DFT results

crystal, symmetry, functional, remark, result, observed
LaMgCu, P-62m, r²SCAN, -, computed band gap 0.0 eV, -
DyRu2B, P6_222, r²SCAN, -, volume 15 Å³/atom, -
Ba4TiSn3Si12O36, P312, DD-r2SCANH with spin-orbit coupling, -, computed band gap 7.5 eV, -
Zr2S, Pnnm, r²SCAN, -, shear modulus 70 GPa; Young's modulus 179 GPa, -
YCuW2O8, P2/c, r²SCAN, -, net magnetic moment 0.0 μB/atom, -
Ca2FePtO6, P2_1/c, r2SCAN+U, without scattering by electrons or spins, lattice thermal conductivity along a at 300 K by the Boltzmann equation in r2SCAN+U 5.03 W/(m K); lattice thermal conductivity along b at 300 K by the Boltzmann equation in r2SCAN+U 5.08 W/(m K); lattice thermal conductivity along c at 300 K by the Boltzmann equation in r2SCAN+U 5.52 W/(m K); lattice thermal conductivity in its best direction at 300 K by the Boltzmann equation in r2SCAN+U 5.70 W/(m K); mean lattice thermal conductivity with one isotope of each element at 300 K by the Boltzmann equation in r2SCAN+U 5.29 W/(m K), -
Ti2Bi(001) slab, I4/mmm, PBEsol, -, work function 3.7 eV, -
Li5Mg2Ag5(110) slab, C2/m, r²SCAN, -, work function 3.2 eV, -
K2PtTe2, Cmc2_1, r2SCAN+rVV10, -, formation energy -0.9 eV/atom, -
SrSc2O4, Fd-3m, r²SCAN, -, bulk modulus 138 GPa, -
chalcopyrite copper aluminium ditelluride, -, r²SCAN, -, lattice thermal conductivity along a at 300 K by the Boltzmann equation in r2SCAN 9.84 W/(m K); lattice thermal conductivity along b at 300 K by the Boltzmann equation in r2SCAN 9.84 W/(m K); lattice thermal conductivity along c at 300 K by the Boltzmann equation in r2SCAN 9.71 W/(m K); free path beyond which half of the heat is carried at 300 K by the Boltzmann equation in r2SCAN 149.0 nm; mean lattice thermal conductivity with one isotope of each element at 300 K by the Boltzmann equation in r2SCAN 10.03 W/(m K); share of the heat-carrying phonons' scattering that is by four-phonon collisions at 300 K by the Boltzmann equation in r2SCAN 16.0 %, thermal conductivity = 0.032 W/(cm K) (chalcopyrite)
Y3RuO7, C222_1, r²SCAN, -, net magnetic moment 0.0 μB/atom, -